First-principles data

At the PET-OMat-S (machine-learned potential) level, Sr4MoFe3O12 (space group P4/mmm) (+3% uniaxial strain along [100], other dimensions held) shows an energy relative to the unstrained cell of 8.256 meV/atom and a uniaxial stress, positive in tension of 6.826 GPa.
At the DFT-PBEsol level, Si5Ge7 (space group Cm) shows a volume of 22 Å³/atom.
According to DFT-PBE, Fe9Co7 (space group Pm-3m) (-2.4% uniaxial strain along [110], other dimensions held) has a mean distance to the nearest neighbour of 2.423 Å, a shortest distance from Fe to its first shell of neighbours of 2.423 Å and a longest distance from Fe to its first shell of neighbours of 2.464 Å.
According to hybrid DFT (HSE06), Ag2TiWO6 (space group R3) has a calculated band gap of 3.0 eV.
Experiment gives La2O3 (C-form, Ia-3) an optical gap of 5.6 eV (film, onset of strong absorption, UV absorption edge). At the HSE06@PBE level, La2O3 (space group P-3m1) (-2.4% biaxial strain in the (10-10) plane) shows a calculated smallest direct gap of 5.735 eV.
According to SevenNet-0 (machine-learned potential), YZnGaO4 (space group R3m) (-1.6% biaxial strain in the (10-10) plane) has an energy relative to the unstrained cell of 3.991 meV/atom and a mean in-plane stress, positive in tension of -3.136 GPa.
According to DFT (r2SCAN), MgFeO2 (space group Pmmm) (+1% biaxial strain in the (001) plane) (remark: doubtful: the run may have ended in a false, metastable or unconverged electronic or spin state) has a density of states within about 0.4 eV of the Fermi level of 0.414 states/eV per atom and a largest spin moment on one atom of 3.541 μB.
At the PBE+D3(BJ) level, AlB3N3Sb (space group Pmm2) shows a lowest optical phonon at the zone centre (negative if imaginary) of -201.3 cm⁻¹.
At the DFT-PBE level, CaMg2As2 (space group P-3m1) (-0.8% biaxial strain in the (0001) plane) shows an energy relative to the unstrained cell of 1.184 meV/atom and a mean in-plane stress, positive in tension of -0.989 GPa.
According to DFT-PBEsol, Ti2PdZn (space group P4/mmm) (-3% biaxial strain in the (001) plane) (remark: without LO-TO splitting) has a top optical phonon of 244 cm-1.
At the PET-OMat-S (machine-learned potential) level, GeVCSn (space group P3m1) shows a volume of 19 Å³/atom.
Experimentally, SnO (P4/nmm) has a band gap of 0.7 eV (indirect, optical absorption). At the DFT (LDA) level, alpha-SnO (space group P4/nmm) shows a calculated band gap of 0.0 eV.